First-principles data

Task: estimate the BEEF-vdW result for a neutral Zn vacancy in PtCu6Zn (P4/mmm) (32-atom cell, from the pure elements) (remark: doubtful: it includes the strain energy of another functional's geometry).
Answer: formation energy 1.08 eV

Task: estimate the rVV10 result for a neutral vacant S site (next to 3 W) in WMo<sub>3</sub>S<sub>4</sub>Te<sub>4</sub> (P-6m2, no. 187) (48-atom cell, from the pure elements).
Answer: formation energy 3.82 eV

Task: estimate the r2SCAN result for the (100) surface of MgIrGe (P4/nmm) (12.2 Å film).
Answer: work function Φ 4.32 eV

Q: What does MACE-MPA-0 (machine-learned potential) give for a substitutional Ga impurity at the Cd site (site 1 of 2) in cadmium zinc sulfide CdZnS<sub>2</sub> (Cm, no. 8) (1 in 8)?
A: The substitutional energy is 0.25 eV.

Q: What does r2SCAN give for the Ge<sub>2</sub>SnTe<sub>4</sub> (110) surface (C2/m, no. 12) (7.7 Å film)?
A: The γ<sub>surf</sub> is 0.21 J m⁻².

Task: estimate the r2SCAN+D3(BJ) result for a freestanding sheet of HgPF<sub>6</sub>Br (P1, no. 1) (1 layer).
Answer: m<sub>e</sub>* 0.50 m₀

Task: estimate the vdW-DF2 result for Sc<sub>4</sub>IrCuAuIn (P2/m, no. 10) (remark: doubtful: it includes the strain energy of another functional's geometry).
Answer: excess enthalpy over a mechanical mixture of R-3m Sc<sub>4</sub>IrCu<sub>2</sub>In and R-3m Sc<sub>4</sub>IrAu<sub>2</sub>In 2.779 meV per atom

Q: What does HISS give for a substitutional Mg impurity at the Zn site in intermetallic ZrCo<sub>2</sub>Zn (P4/mmm, no. 123) (1 in 8)?
A: The density of states within about 0.4 eV of the Fermi energy is 0.168 states/eV per atom.

Q: What does ωB97X give for a neutral S self-interstitial in CdZn<sub>5</sub>S<sub>5</sub>Se (Cm, no. 8) (36-atom cell)?
A: The computed largest energy gap near the Fermi level is 7.266 eV and the computed HOMO-LUMO gap is 7.266 eV.

Task: estimate the rev-vdW-DF2 result for a substitutional Si impurity at the Ga site (next to 1 In and 3 Se) in In<sub>2</sub>GaTeSe<sub>2</sub> (P3m1, no. 156) (25% Si).
Answer: computed HOMO-LUMO gap 0.000 eV

Task: estimate the r2SCAN result for a neutral Nb self-interstitial in hafnium niobium carbide Hf<sub>2</sub>Nb<sub>2</sub>C<sub>3</sub> (P-1, no. 2) (35-atom cell).
Answer: greatest distance moved by any host atom 0.442 Å

Task: estimate the PBEsol result for the cesium potassium osmium fluoride CsKOs<sub>2</sub>F<sub>12</sub> (R-3m, no. 166).
Answer: strong-absorption onset (α = 10 μm⁻¹) 4.378 eV, reflectivity at 589 nm 6.156 %, index of refraction at 589 nm 1.660, 589 nm extinction coefficient 0.000 and 193 nm extinction coefficient 0.005

Q: What does r2SCAN give for a (11-20) film of RbMgCrBr6 (about 10 Å thick, with Cl for the outermost Br)?
A: The ionization energy is 6.84 eV.

Task: estimate the mBEEF result for a neutral Pd-on-Y antisite in intermetallic Y<sub>2</sub>PdGa (Fm-3m, no. 225) (32-atom cell).
Answer: density of states within about 0.4 eV of the Fermi energy 0.594 states/eV per atom

Q: What does PBEsol give for a substitutional Zn impurity at the Ga site in a sheet of In<sub>3</sub>GaSe<sub>3</sub>S (1 in 4)?
A: The substitutional energy is 0.85 eV.

Task: estimate the r2SCAN result for the intermetallic Pt<sub>2</sub>Pd<sub>7</sub> (11-20) surface (P-31m, no. 162) (7.1 Å film).
Answer: average nearest-neighbour interatomic distance 2.687 Å, z<sub>max</sub> − z<sub>min</sub> of the slab's atomic positions 6.153 Å and minimum atomic pair distance r<sub>min</sub> 2.662 Å

Q: What does HSE06 give for BeHg5Te6 (Cm)?
A: The computed band gap E<sub>g</sub> is 0.45 eV.

Task: estimate the r2SCAN result for a neutral vacant Mn site (site 1 of 4) in manganese silicide Mn<sub>13</sub>Si<sub>3</sub> (Pm-3m, no. 221) (32-atom cell, Si-rich) (remark: doubtful: it includes the strain energy of another functional's geometry).
Answer: formation energy 1.37 eV

Task: estimate the v2-sregTM result for a neutral In-on-Ga antisite in indium gallium aluminum arsenide InGa<sub>2</sub>AlAs<sub>4</sub> (C2/m, no. 12) (32-atom cell).
Answer: density of states within about 0.4 eV of the Fermi energy 0.354 states/eV per atom

Q: What does r2SCAN give for the iridium tin germanide Ir<sub>6</sub>SnGe (I-42m, no. 121)?
A: The V/N is 15.0 Å³ per atom.

Q: What does PBEsol give for AgAl<sub>3</sub>P<sub>2</sub>Te<sub>2</sub> (P-4m2, no. 115)?
A: The V/N is 24.8 Å³ per atom.

Task: estimate the r2SCAN result for a neutral Ag vacancy in TaCo4Ag (F-43m) (24-atom cell).
Answer: density of states within about 0.4 eV of the Fermi energy 0.954 states/eV per atom, spin polarization around the Fermi energy -52.28 %, net μ<sub>spin</sub> per cell 22.86 μB and maximum site-projected spin moment 1.750 μB

Q: What does AM05 give for Zn3In2Se6 (R3) (remark: doubtful: it includes the strain energy of another functional's geometry)?
A: The formation energy per atom is -0.58 eV per atom.

Q: What does MACE-MPA-0 (machine-learned potential) give for a substitutional Fe impurity at the Mn site in intermetallic MnCuZn<sub>6</sub> (P4/mmm, no. 123) (1 in 4) (remark: doubtful: it relaxed to a cell whose proportions differ from the given one's by over 8%)?
A: The substitutional energy is 0.18 eV.

Task: estimate the r2SCAN+SOC result for the (001) surface plane of platinum gallium sulfide PtGaS (P2<sub>1</sub>, no. 4) (8.4 Å film).
Answer: work function Φ 5.01 eV

Task: estimate the rVV10 result for the zirconium titanium tin selenide Zr<sub>2</sub>TiSn<sub>2</sub>Se<sub>10</sub> (C2/m, no. 12).
Answer: density of states within about 0.4 eV of the Fermi energy 0.230 states/eV per atom

Task: estimate the HSE12+SOC result for intermetallic Sr<sub>2</sub>In<sub>3</sub>Bi<sub>2</sub> (C2/m, no. 12).
Answer: density of states within about 0.2 eV of the Fermi energy 0.379 states/eV per atom

Task: estimate the r2SCAN result for a neutral S-on-Br antisite in ScBi2S4Br (C2/m) (48-atom cell, from the pure elements).
Answer: formation energy 2.36 eV

Task: estimate the optPBE-vdW result for the (100) surface plane of cadmium zinc oxide CdZnO<sub>2</sub> (Pna2<sub>1</sub>, no. 33) (14.7 Å film).
Answer: computed E<sub>g</sub> (direct) 0.395 eV

Q: What does PET-MAD-S 1.6 (machine-learned potential) give for a substitutional N impurity at the C site in trigonal dititanium carbide (R-3m, no. 166) (1 in 12)?
A: The substitutional energy is -2.08 eV.

Task: estimate the vdW-DF3-opt1 result for the alpha-lithium oxide (110) surface (14.6 Å film).
Answer: ionization energy 5.17 eV

Task: estimate the PBEsol result for MgFe4Rh5 (P4/mmm).
Answer: transverse wave speed c<sub>T</sub> in a polycrystalline solid 3.063 km/s and Θ<sub>D</sub> (elastic) 429.1 K